Relaxed structures from a DFT study of a Ge dangling bond (backed by three O) near the interface of GeO2 on Ge(110)

They can include metastable forms and reference structures, such as a clean host or a free molecule. Learned potentials proposed many of the starting structures, and made any amorphous part.

A periodic cell (Ge127H3O71, charge +1), relaxed in HSE06:
201
Lattice="11.3532 0 0 0 12.0419 0 -0.2367 0.3268 27.2834" pbc="T T T"
O 5.618 7.869 0.054
Ge 2.858 2.126 0.634
Ge 8.543 6.102 0.736
Ge 2.688 6.19 0.736
Ge 2.793 10.225 0.72
Ge 1.365 0.212 0.817
Ge 7.293 3.967 0.822
Ge 1.381 4.092 0.829
Ge 8.415 10.086 0.831
Ge 8.677 1.941 0.949
Ge 1.324 8.211 0.948
Ge 7.123 0.088 1.102
Ge 7.103 8.053 1.109
Ge 4.29 2.133 2.696
Ge 4.265 6.104 2.715
Ge 5.757 4.11 2.772
Ge 9.971 6.124 2.79
Ge 4.229 10.129 2.8
Ge 9.863 10.141 2.838
Ge 0.04 0.038 2.899
Ge 10.045 2.085 2.933
Ge 0.055 4.118 2.902
Ge 5.625 0.096 2.97
Ge 5.651 8.114 3.029
Ge -0.023 8.185 2.981
Ge 2.855 2.116 4.749
Ge 7.097 4.121 4.832
Ge 2.871 6.103 4.787
Ge 8.528 6.122 4.823
Ge 2.841 10.109 4.843
Ge 1.46 0.08 4.875
Ge 7.082 0.105 4.922
Ge 8.516 2.108 4.855
Ge 1.446 4.117 4.896
Ge 1.435 8.105 4.92
Ge 8.494 10.145 4.875
Ge 7.097 8.121 4.989
Ge 4.24 2.114 6.803
Ge 5.678 4.114 6.839
Ge 4.26 6.118 6.832
Ge 4.268 10.12 6.849
Ge -0.004 0.1 6.856
Ge 5.655 0.109 6.889
Ge 9.935 2.11 6.85
Ge -0.001 4.118 6.887
Ge 9.922 6.112 6.864
Ge -0.015 8.114 6.894
Ge 9.931 10.129 6.859
Ge 5.678 8.115 6.977
Ge 2.804 2.114 8.821
Ge 8.512 2.111 8.841
Ge 7.091 4.112 8.847
Ge 2.826 6.124 8.84
Ge 2.805 10.119 8.829
Ge 1.396 4.131 8.906
Ge 8.515 6.115 8.899
Ge 1.393 8.109 8.887
Ge 8.501 10.123 8.867
Ge 1.397 12.138 8.864
Ge 7.098 12.143 8.851
Ge 7.092 8.108 8.981
Ge 4.231 2.105 10.818
Ge 9.928 2.14 10.834
Ge 5.635 4.119 10.818
Ge 4.255 10.101 10.801
Ge 5.631 12.124 10.796
Ge -0.025 4.146 10.927
Ge 4.224 6.112 10.862
Ge -0.006 8.12 10.906
Ge 9.92 10.107 10.858
Ge -0.042 12.138 10.862
Ge 9.875 6.136 10.964
Ge 5.665 8.108 11.001
Ge 8.409 2.145 12.74
Ge 7.155 12.114 12.682
Ge 2.781 2.087 12.807
Ge 2.917 10.148 12.824
Ge 1.43 12.089 12.812
Ge 6.949 4.138 12.871
Ge 2.805 6.099 12.876
Ge 1.47 8.145 12.874
Ge 8.523 10.089 12.868
Ge 1.357 4.084 12.963
Ge 8.403 6.129 12.995
Ge 6.995 8.169 13.119
Ge 5.842 0.284 14.668
Ge 9.799 1.929 14.699
Ge -0.054 12.061 14.748
Ge 4.211 2.073 14.788
Ge -0.006 8.074 14.827
Ge 11.155 3.944 14.92
Ge 5.463 4.174 14.868
Ge 9.938 6.075 14.944
Ge 4.138 6.255 14.944
Ge 9.937 10.05 14.859
Ge 4.307 10.421 14.861
Ge 5.474 8.294 15.207
O 2.963 10.805 15.956
O 6.956 0.433 16.082
O 6.76 4.037 16.076
H 9.031 10.03 16.09
O 3.265 1.681 16.241
O 0.74 0.322 16.31
O 2.954 6.213 16.276
O 0.686 3.745 16.446
O 0.84 8.176 16.39
O 9.101 6.354 16.496
Ge 8.453 1.229 16.602
Ge 2.428 0.23 16.73
O 6.068 8.189 16.891
H 6.231 11.496 17.166
Ge 2.062 7.331 17.271
O 5.517 10.912 17.497
O 9.191 12.024 17.622
O 8.1 2.429 17.838
Ge 6.948 3.718 17.774
O 3.015 8.559 18.046
Ge 0.151 3.509 18.085
Ge 9.152 5.871 18.166
Ge 6.03 9.405 18.175
O 10.948 1.932 18.443
O 2.576 12.227 18.45
O 5.477 3.165 18.529
O 7.594 5.147 18.529
O 10.327 4.677 18.573
O 1.36 6.389 18.55
O 7.656 9.387 18.818
Ge 10.092 0.545 19.005
O 1.582 3.629 19.051
O 9.441 7.231 19.227
O 3.873 5.266 19.423
O -0.058 11.432 19.514
Ge 2.132 5.185 19.553
O 5.053 9.227 19.611
Ge 3.351 8.938 19.72
Ge 1.644 11.689 19.811
Ge 4.808 3.895 19.961
Ge 8.208 8.213 19.972
O 8.932 0.812 20.282
O 6.899 7.136 20.378
O 2.325 10.185 20.357
O 3.686 3.011 20.927
O 6.197 4.313 20.929
O 3.188 7.665 20.892
O 1.792 0.847 21.066
O 1.572 5.43 21.181
O 8.683 9.073 21.422
Ge 6.722 5.852 21.51
O 4.512 0.43 21.592
Ge 3.201 1.573 21.765
Ge 8.751 1.462 21.869
Ge 2.03 6.915 21.939
O 8.955 3.178 21.961
O 0.611 7.892 22.186
O 6.217 10.417 22.363
O 7.144 1.13 22.456
O 8.148 5.693 22.52
O 5.394 6.409 22.518
Ge 5.819 12.083 22.648
Ge 7.699 9.57 22.78
O 10.016 0.904 22.922
O 0.062 10.521 23.036
Ge 8.726 4.244 23.316
O 2.732 1.946 23.4
O 2.719 6.461 23.483
Ge 0.319 8.9 23.561
O 8.566 10.721 23.727
O 7.264 8.217 23.77
Ge 10.138 11.454 23.769
Ge 5.834 7.252 23.947
O 5.082 0.404 24.236
O 10.231 4.556 24.154
O 4.604 3.816 24.31
O 7.491 3.683 24.434
O 10.22 8.374 24.412
O 4.563 8.337 24.539
Ge 3.094 3.026 24.707
O 1.651 8.718 24.714
O 1.82 4.234 24.876
Ge 2.087 7.015 24.991
O 0.154 2.157 25.113
Ge 6.033 4.361 25.132
Ge 0.108 3.911 25.218
O 6.18 6.101 25.193
O 10.529 11.626 25.449
O 0.495 6.373 25.473
O 6.239 10.347 25.695
Ge 5.238 11.789 25.804
Ge 10.511 7.467 25.874
Ge 4.967 9.162 26
O 3.254 2.166 26.242
Ge 10.87 1.064 26.325
O 9.127 6.597 26.432
O 3.145 6.77 26.353
O 3.841 10.577 26.43
O 9.324 1.784 26.767
O 5.885 3.942 26.807
O -0.193 4.222 26.929
H 9.031 10.428 26.854
O 5.691 0.803 27.051
O 11.036 8.566 27.124

A periodic cell (Ge127H3O71, charge +1), relaxed in HSE06:
201
Lattice="11.3532 0 0 0 12.0419 0 -0.2367 0.3268 27.2834" pbc="T T T"
Ge 2.788 2.091 0.671
Ge 8.477 6.127 0.737
Ge 1.336 4.066 0.842
Ge 2.616 6.174 0.752
Ge 2.669 10.104 0.77
Ge 1.327 0.138 0.853
Ge 7.246 3.991 0.886
Ge 8.441 10.097 0.884
Ge 8.685 1.99 0.992
Ge 7.056 8.109 1.048
Ge 1.2 8.151 1.015
Ge 7.167 0.117 1.08
Ge 4.232 2.136 2.708
Ge 4.221 6.103 2.715
Ge 5.707 4.107 2.819
Ge 9.887 6.114 2.812
Ge 4.15 10.095 2.799
Ge 0.009 0.053 2.927
Ge 5.542 0.077 2.867
Ge 0.016 4.141 2.915
Ge 9.854 10.142 2.894
Ge 10.032 2.103 2.981
Ge 5.616 8.113 2.989
Ge 11.256 8.142 3.038
Ge 7.022 0.1 4.848
Ge 2.816 2.114 4.765
Ge 2.847 6.109 4.802
Ge 8.471 6.11 4.846
Ge 1.43 0.076 4.898
Ge 8.465 2.103 4.868
Ge 1.419 4.127 4.898
Ge 7.046 4.113 4.872
Ge 1.404 8.101 4.945
Ge 2.813 10.105 4.864
Ge 8.44 10.143 4.884
Ge 7.048 8.115 4.966
Ge 4.208 2.112 6.809
Ge 4.234 6.12 6.848
Ge -0.038 0.098 6.87
Ge 5.625 0.107 6.853
Ge 9.898 2.105 6.862
Ge -0.037 4.117 6.879
Ge 5.64 4.11 6.874
Ge 9.889 6.113 6.871
Ge -0.045 8.115 6.911
Ge 4.236 10.119 6.864
Ge 9.894 10.128 6.863
Ge 5.65 8.117 6.971
Ge 2.774 2.111 8.816
Ge 2.784 10.125 8.848
Ge 7.075 12.144 8.826
Ge 8.489 2.112 8.863
Ge 1.372 4.13 8.889
Ge 7.069 4.112 8.87
Ge 2.802 6.124 8.853
Ge 8.491 6.117 8.908
Ge 1.371 8.112 8.902
Ge 8.478 10.125 8.871
Ge 1.368 12.136 8.874
Ge 7.069 8.112 8.974
Ge 4.214 2.106 10.8
Ge 5.624 4.112 10.844
Ge 4.24 10.116 10.817
Ge 5.626 12.137 10.788
Ge 9.916 2.143 10.856
Ge -0.035 4.148 10.907
Ge 4.211 6.11 10.875
Ge -0.026 8.123 10.918
Ge 9.9 10.11 10.862
Ge -0.062 12.138 10.874
Ge 9.861 6.133 10.966
Ge 5.639 8.113 10.991
Ge 7.16 12.141 12.68
Ge 2.782 2.084 12.789
Ge 8.458 2.146 12.81
Ge 2.893 10.16 12.837
Ge 1.408 12.102 12.829
Ge 1.366 4.093 12.923
Ge 6.945 4.113 12.898
Ge 2.803 6.114 12.895
Ge 1.451 8.15 12.888
Ge 8.492 10.091 12.859
Ge 8.373 6.124 12.981
Ge 6.984 8.162 13.089
Ge 5.862 0.271 14.681
Ge 4.196 2.047 14.777
Ge 9.85 1.953 14.807
Ge -0.04 8.078 14.826
Ge 9.896 10.052 14.846
Ge 4.348 10.392 14.829
Ge -0.055 12.026 14.784
Ge 11.187 4.014 14.876
Ge 5.443 4.154 14.889
Ge 9.896 6.09 14.922
Ge 4.148 6.255 14.968
Ge 5.515 8.284 15.186
O 7.016 0.354 16.071
O 3.108 1.643 16.127
O 6.719 3.981 16.114
H 9.005 10.042 16.089
O 3.169 10.717 16.102
O 3.012 6.228 16.334
O 0.795 11.979 16.341
O 0.816 4.066 16.36
O 0.812 8.13 16.386
O 9.085 6.345 16.496
Ge 8.443 1.231 16.667
Ge 2.478 12.177 16.74
O 6.151 8.248 16.857
H 6.324 11.48 17.229
Ge 2.025 7.297 17.287
O 5.651 10.974 17.726
O 9.204 12.064 17.734
O 11.104 1.926 17.764
Ge 6.892 3.701 17.821
O 7.98 2.364 17.924
Ge 0.227 3.576 17.924
O 2.92 8.545 18.088
Ge 9.137 5.816 18.152
Ge 6.108 9.385 18.21
O 2.708 0.257 18.454
O 10.253 4.539 18.476
O 7.561 5.141 18.533
O 1.295 6.326 18.535
O 5.413 3.202 18.601
Ge 10.408 0.7 18.797
O 7.723 9.302 18.882
O 1.517 3.602 19.08
O 9.471 7.122 19.272
O 0.135 11.508 19.377
O 3.799 5.278 19.481
Ge 2.06 5.166 19.594
O 5.084 9.072 19.589
Ge 3.374 8.883 19.732
Ge 1.812 11.708 19.817
Ge 4.769 3.943 20.035
Ge 8.265 8.127 20.031
O 9.884 1.608 20.181
O 2.464 10.21 20.39
O 6.932 7.106 20.478
O 3.133 7.637 20.916
O 3.667 3.057 21.037
O 6.144 4.357 21.014
O 1.908 0.818 21.126
O 1.48 5.433 21.209
O 7.51 0.675 21.299
O 4.635 0.46 21.5
O 8.758 8.975 21.495
Ge 8.982 1.559 21.631
Ge 6.676 5.873 21.647
Ge 3.309 1.558 21.822
Ge 1.958 6.918 21.962
O 8.629 3.177 22.084
O 0.542 7.91 22.177
O 6.243 10.347 22.213
Ge 6.16 12.076 22.154
O 5.337 6.471 22.607
O 8.07 5.7 22.696
Ge 7.69 9.51 22.772
O 9.93 0.951 22.954
O -0.07 10.518 23.014
O 2.992 1.767 23.526
Ge 8.624 4.226 23.457
O 2.643 6.478 23.509
Ge 0.216 8.903 23.556
O 8.444 10.776 23.707
O 6.164 0.81 23.793
O 7.192 8.252 23.84
Ge 10.044 11.48 23.764
Ge 5.73 7.33 24.048
O 10.204 4.45 24.158
O 4.564 3.875 24.374
O 10.131 8.366 24.426
O 7.437 3.722 24.645
O 4.433 8.408 24.56
O 1.55 8.756 24.704
Ge 3.096 3.005 24.757
O 1.766 4.151 24.783
Ge 2.025 7.073 25.009
O 0.158 2.068 25.152
Ge 0.084 3.82 25.22
Ge 5.952 4.438 25.25
O 6.09 6.173 25.288
Ge 6.106 12.118 25.306
O 6.007 10.442 25.418
O 0.448 6.379 25.466
O 10.391 11.616 25.453
Ge 10.446 7.44 25.88
Ge 4.71 9.355 25.996
O 3.272 2.214 26.314
Ge 10.829 1.009 26.373
O 9.08 6.536 26.433
O 3.07 6.806 26.376
O 3.448 10.402 26.547
O 6.142 0.952 26.728
O 9.302 1.79 26.796
O 5.771 4.014 26.92
O -0.212 4.192 26.913
H 9.036 10.453 26.89
O 10.938 8.53 27.149
O 5.426 8.372 27.201

A periodic cell (Ge127H3O71, net moment 1 μB), relaxed in HSE06:
201
Lattice="11.3532 0 0 0 12.0419 0 -0.2367 0.3268 27.2834" pbc="T T T"
Ge 2.78 2.095 0.692
Ge 8.466 6.134 0.735
Ge 2.623 6.167 0.762
Ge 2.658 10.088 0.792
Ge 8.41 10.121 0.81
Ge 1.327 0.132 0.856
Ge 7.103 0.126 0.937
Ge 7.255 3.989 0.883
Ge 1.333 4.069 0.871
Ge 8.659 1.964 0.977
Ge 1.199 8.139 1.035
Ge 7.05 8.123 1.022
Ge 4.25 2.119 2.707
Ge 4.233 6.103 2.716
Ge 5.583 0.069 2.833
Ge 5.712 4.101 2.816
Ge 9.874 6.113 2.813
Ge 4.163 10.101 2.802
Ge 9.821 10.143 2.843
Ge -0.009 0.049 2.918
Ge -0.006 4.134 2.925
Ge 10.007 2.096 2.969
Ge 5.626 8.116 2.979
Ge 11.232 8.144 3.039
Ge 7.018 0.091 4.837
Ge 2.817 2.105 4.753
Ge 2.842 6.106 4.792
Ge 8.463 6.104 4.847
Ge 1.421 0.07 4.885
Ge 8.46 2.094 4.868
Ge 1.417 4.119 4.894
Ge 7.043 4.105 4.872
Ge 1.397 8.101 4.935
Ge 2.813 10.103 4.856
Ge 8.443 10.14 4.863
Ge 7.048 8.113 4.961
Ge 5.624 0.099 6.843
Ge 4.203 2.102 6.802
Ge 4.229 6.114 6.839
Ge 9.893 10.121 6.847
Ge -0.038 0.09 6.863
Ge 9.897 2.097 6.857
Ge -0.035 4.108 6.876
Ge 5.634 4.103 6.869
Ge 9.889 6.105 6.864
Ge -0.044 8.108 6.906
Ge 4.23 10.113 6.86
Ge 5.647 8.112 6.963
Ge 2.773 2.1 8.812
Ge 2.801 6.115 8.847
Ge 2.783 10.116 8.845
Ge 7.072 12.135 8.819
Ge 8.489 2.102 8.858
Ge 1.371 4.121 8.886
Ge 7.067 4.103 8.864
Ge 8.491 6.108 8.901
Ge 1.369 8.104 8.899
Ge 8.478 10.116 8.859
Ge 1.365 12.127 8.871
Ge 7.067 8.103 8.966
Ge 4.213 2.094 10.796
Ge 5.624 4.101 10.84
Ge 4.24 10.105 10.812
Ge 5.628 12.126 10.785
Ge 9.913 2.131 10.853
Ge -0.037 4.136 10.903
Ge 4.211 6.1 10.868
Ge -0.026 8.114 10.915
Ge 9.897 10.1 10.855
Ge -0.061 12.127 10.874
Ge 9.86 6.122 10.96
Ge 5.641 8.103 10.985
Ge 7.159 12.13 12.681
Ge 2.784 2.071 12.786
Ge 8.459 2.135 12.811
Ge 2.906 10.147 12.839
Ge 1.413 12.086 12.828
Ge 1.365 4.08 12.919
Ge 6.942 4.101 12.896
Ge 2.799 6.101 12.885
Ge 1.453 8.142 12.885
Ge 8.493 10.08 12.855
Ge 8.373 6.112 12.974
Ge 6.983 8.15 13.085
Ge 5.869 0.259 14.688
Ge 9.853 1.944 14.806
Ge 4.196 2.031 14.776
Ge -0.037 8.067 14.824
Ge 9.899 10.042 14.843
Ge 4.357 10.378 14.839
Ge -0.052 12.018 14.782
Ge 11.191 4.004 14.875
Ge 5.439 4.141 14.886
Ge 9.897 6.079 14.912
Ge 4.14 6.24 14.957
Ge 5.514 8.26 15.184
O 7.027 0.353 16.073
O 3.111 1.626 16.128
O 6.712 3.971 16.112
H 9.008 10.035 16.086
O 3.136 10.703 16.072
O 3.005 6.221 16.324
O 0.786 11.981 16.344
O 0.823 4.057 16.356
O 0.803 8.111 16.389
O 9.078 6.339 16.479
Ge 8.457 1.224 16.672
Ge 2.471 12.163 16.741
O 6.135 8.185 16.858
H 6.33 11.44 17.21
Ge 2.026 7.287 17.289
O 5.625 10.906 17.626
O 9.215 12.065 17.747
O 11.103 1.929 17.768
Ge 6.896 3.697 17.82
O 7.993 2.368 17.916
Ge 0.232 3.577 17.925
Ge 9.136 5.821 18.14
O 2.92 8.54 18.081
Ge 6.1 9.347 18.195
O 2.719 0.231 18.45
O 10.257 4.548 18.458
O 7.564 5.14 18.519
O 1.304 6.313 18.537
O 5.427 3.197 18.611
Ge 10.405 0.717 18.822
O 7.715 9.289 18.855
O 1.519 3.6 19.081
O 9.473 7.134 19.245
O 0.142 11.529 19.394
O 3.81 5.267 19.474
Ge 2.073 5.159 19.605
O 5.08 9.062 19.579
Ge 3.371 8.877 19.73
Ge 1.824 11.712 19.831
Ge 4.784 3.939 20.049
Ge 8.261 8.124 20.022
O 9.868 1.637 20.184
O 6.936 7.08 20.44
O 2.457 10.198 20.386
O 3.128 7.618 20.897
O 3.672 3.049 21.028
O 6.148 4.368 21.031
O 1.946 0.818 21.131
O 1.489 5.427 21.216
O 7.524 0.688 21.338
O 8.756 8.954 21.48
O 4.678 0.471 21.585
Ge 8.992 1.562 21.661
Ge 6.681 5.891 21.656
Ge 3.345 1.555 21.847
Ge 1.967 6.915 21.973
O 8.662 3.189 22.112
O 0.558 7.912 22.188
O 6.277 10.375 22.211
Ge 6.21 12.12 22.3
O 5.351 6.517 22.604
O 8.082 5.713 22.691
Ge 7.707 9.531 22.768
O 10.018 0.954 22.924
O 0.008 10.528 23.04
O 2.954 1.818 23.527
Ge 8.628 4.245 23.476
O 2.664 6.478 23.511
Ge 0.245 8.906 23.574
O 8.537 10.75 23.665
O 7.212 8.277 23.848
Ge 10.095 11.493 23.758
O 6.315 0.795 23.893
Ge 5.742 7.37 24.056
O 10.206 4.483 24.179
O 4.567 3.892 24.381
O 10.154 8.364 24.429
O 4.446 8.429 24.581
O 7.447 3.764 24.671
O 1.573 8.736 24.722
Ge 3.087 3.042 24.765
O 1.768 4.199 24.794
Ge 2.044 7.055 25.02
O 0.189 2.109 25.168
Ge 0.088 3.86 25.241
Ge 5.952 4.463 25.26
O 6.101 6.195 25.28
Ge 5.42 12.276 25.325
O 10.443 11.638 25.449
O 0.456 6.376 25.472
O 5.954 10.589 25.565
Ge 10.457 7.441 25.885
Ge 4.75 9.411 26.004
O 3.246 2.258 26.327
Ge 10.849 1.033 26.37
O 9.089 6.54 26.442
O 3.077 6.745 26.385
O 3.374 10.324 26.562
O 6.041 1.042 26.749
O 9.353 1.85 26.808
O 5.751 4.074 26.936
O -0.208 4.223 26.936
H 9.058 10.415 26.855
O 5.4 8.363 27.213
O 10.95 8.526 27.157

A periodic cell (Ge127H3O71, charge -1), relaxed in HSE06:
201
Lattice="11.3532 0 0 0 12.0419 0 -0.2367 0.3268 27.2834" pbc="T T T"
Ge 2.758 2.115 0.722
Ge 8.454 6.136 0.747
Ge 7.042 0.128 0.826
Ge 2.617 6.169 0.774
Ge 2.655 10.077 0.807
Ge 8.367 10.133 0.758
Ge 1.33 0.133 0.855
Ge 7.26 3.982 0.881
Ge 1.314 4.082 0.906
Ge 8.631 1.933 0.97
Ge 7.034 8.122 1.009
Ge 1.19 8.142 1.057
Ge 4.256 2.11 2.711
Ge 4.235 6.104 2.717
Ge 5.608 0.067 2.805
Ge 5.711 4.099 2.812
Ge 9.857 6.113 2.827
Ge 4.17 10.111 2.807
Ge 9.792 10.142 2.806
Ge -0.024 0.042 2.907
Ge 11.32 4.134 2.945
Ge 9.987 2.088 2.96
Ge 5.626 8.119 2.979
Ge 11.208 8.146 3.047
Ge 2.815 2.1 4.749
Ge 7.01 0.087 4.829
Ge 2.834 6.106 4.787
Ge 8.442 10.141 4.85
Ge 1.412 0.067 4.875
Ge 8.455 2.088 4.867
Ge 1.412 4.114 4.896
Ge 7.037 4.1 4.872
Ge 8.45 6.104 4.856
Ge 1.39 8.103 4.931
Ge 2.81 10.104 4.852
Ge 7.042 8.117 4.963
Ge 5.621 0.096 6.839
Ge 4.196 2.096 6.801
Ge 4.223 6.113 6.835
Ge 9.889 10.118 6.837
Ge -0.04 0.087 6.858
Ge 9.893 2.094 6.855
Ge -0.037 4.105 6.878
Ge 5.627 4.099 6.867
Ge 9.887 6.103 6.864
Ge -0.046 8.107 6.905
Ge 4.223 10.113 6.858
Ge 5.641 8.112 6.962
Ge 2.771 2.096 8.812
Ge 2.799 6.113 8.844
Ge 2.781 10.114 8.845
Ge 7.069 12.131 8.816
Ge 8.487 2.098 8.856
Ge 1.369 4.117 8.886
Ge 7.064 4.099 8.859
Ge 8.49 6.105 8.899
Ge 1.366 8.101 8.898
Ge 8.477 10.113 8.853
Ge 1.36 12.123 8.868
Ge 7.064 8.1 8.963
Ge 4.213 2.089 10.794
Ge 5.624 4.097 10.836
Ge 4.24 10.101 10.81
Ge 5.63 12.121 10.786
Ge 9.911 2.126 10.852
Ge -0.038 4.131 10.902
Ge 4.21 6.096 10.863
Ge -0.026 8.111 10.916
Ge 9.894 10.096 10.852
Ge -0.061 12.122 10.873
Ge 9.858 6.119 10.958
Ge 5.641 8.099 10.983
Ge 7.159 12.126 12.684
Ge 2.786 2.066 12.785
Ge 8.46 2.131 12.812
Ge 2.916 10.143 12.841
Ge 1.416 12.079 12.827
Ge 1.364 4.074 12.916
Ge 6.942 4.096 12.892
Ge 2.798 6.095 12.878
Ge 1.458 8.141 12.883
Ge 8.493 10.074 12.854
Ge 8.374 6.107 12.971
Ge 6.982 8.144 13.085
Ge 5.876 0.254 14.697
Ge 9.855 1.941 14.808
Ge 4.199 2.023 14.775
Ge -0.031 8.063 14.822
Ge 9.903 10.038 14.84
Ge 4.366 10.37 14.846
Ge -0.049 12.015 14.78
Ge 11.194 4 14.874
Ge 5.441 4.135 14.882
Ge 9.9 6.077 14.905
Ge 4.135 6.23 14.948
Ge 5.513 8.244 15.182
O 7.032 0.357 16.083
O 3.109 1.618 16.122
O 6.722 3.971 16.1
H 9.016 10.034 16.086
O 3.123 10.695 16.055
O 2.997 6.212 16.31
O 0.785 11.978 16.344
O 0.831 4.056 16.35
O 0.801 8.1 16.391
O 9.084 6.352 16.469
Ge 8.467 1.223 16.681
Ge 2.471 12.154 16.74
O 6.127 8.142 16.856
H 6.337 11.41 17.207
Ge 2.027 7.275 17.288
O 5.619 10.855 17.568
O 11.106 1.933 17.759
Ge 6.905 3.706 17.812
O 9.226 12.071 17.758
O 8.007 2.381 17.911
Ge 0.237 3.581 17.921
Ge 9.142 5.832 18.132
O 2.932 8.525 18.072
Ge 6.101 9.313 18.186
O 10.256 4.551 18.436
O 2.737 12.257 18.443
O 7.568 5.154 18.5
O 1.308 6.301 18.536
O 5.436 3.209 18.597
Ge 10.416 0.731 18.835
O 7.719 9.27 18.832
O 1.52 3.6 19.079
O 9.485 7.141 19.234
O 0.162 11.543 19.39
O 3.818 5.267 19.459
Ge 2.084 5.154 19.612
O 5.083 9.047 19.573
Ge 3.374 8.864 19.727
Ge 1.844 11.714 19.836
Ge 4.796 3.942 20.045
Ge 8.27 8.125 20.022
O 9.885 1.664 20.185
O 6.951 7.071 20.43
O 2.457 10.185 20.371
O 3.122 7.603 20.885
O 3.67 3.044 20.988
O 6.156 4.379 21.025
O 1.985 0.81 21.131
O 1.495 5.422 21.219
O 7.543 0.699 21.323
O 8.77 8.961 21.465
O 4.723 0.526 21.666
Ge 9.002 1.565 21.668
Ge 6.683 5.901 21.666
Ge 3.363 1.574 21.874
Ge 1.97 6.911 21.982
O 8.7 3.197 22.127
O 0.561 7.906 22.189
O 6.314 10.407 22.179
Ge 6.268 12.161 22.387
O 5.351 6.534 22.599
O 8.088 5.713 22.689
Ge 7.714 9.547 22.757
O 10.06 0.941 22.897
O 0.043 10.524 23.054
O 2.811 1.943 23.478
Ge 8.634 4.251 23.49
O 2.673 6.476 23.514
Ge 0.252 8.899 23.584
O 8.593 10.71 23.672
O 7.225 8.269 23.813
Ge 10.121 11.495 23.756
O 6.482 0.743 23.968
Ge 5.745 7.389 24.058
O 10.203 4.516 24.202
O 4.567 3.891 24.379
O 10.16 8.354 24.434
O 4.465 8.445 24.599
O 7.453 3.774 24.684
O 1.576 8.713 24.728
Ge 3.073 3.068 24.779
O 1.769 4.254 24.835
Ge 2.048 7.035 25.033
O 0.19 2.152 25.178
Ge 5.18 12.309 25.249
Ge 0.091 3.905 25.266
Ge 5.949 4.463 25.261
O 6.113 6.196 25.261
O 10.471 11.661 25.445
O 0.451 6.374 25.492
O 5.973 10.632 25.709
Ge 10.456 7.446 25.898
Ge 4.785 9.441 26.027
Ge 10.86 1.058 26.366
O 3.206 2.342 26.363
O 3.073 6.704 26.396
O 9.089 6.548 26.461
O 3.304 10.193 26.577
O 5.908 1.058 26.749
O 9.369 1.87 26.818
H 9.057 10.382 26.836
O 5.744 4.109 26.944
O -0.221 4.243 26.966
O 5.373 8.323 27.232
O 10.954 8.535 27.164
